Calculated properties

Calculations on Mn-doped monoclinic HfO₂ (P21/c) with Mn on 6.25% of cation sites and charge-compensating vacancies on 3.12% of O sites (fully relaxed, single Hf₃₀Mn₂O₆₂ SQS) with PBEsol (remark: not checked against measurements) yield a calculated band-gap energy (counting any defect levels) of 1.12 eV. Calculations on gaseous Ru(acac)⁺ (triplet, cation of: (acetylacetonato)ruthenium) with ωB97X-D3(BJ) yield a ruthenium–oxygen distance (centre to ligand) of 1.911 Å and an O–Ru–O interatomic angle of 98 deg.